First-principles data

According to DFT-PBEsol, Zn3InAlO6 (space group R3m) has a formation enthalpy of -1.9 eV atom⁻¹. At the DFT (LDA) level, InGaAl2Sb4 (space group Pm) (remark: doubtful: it includes the strain energy of another functional's geometry) shows a formation enthalpy of -0.1 eV atom⁻¹.